| formula | functional | remark | separation work [J m⁻²] | Wad (capped at 2γ_metal) [J m⁻²] | equilibrium contact angle [°] |
|---|---|---|---|---|---|
| RuAl(110) on top of TiSi2(001) (C54 type) | r2SCAN+rVV10 | this method failed its lab check | 4.64 | 4.64 | 44 |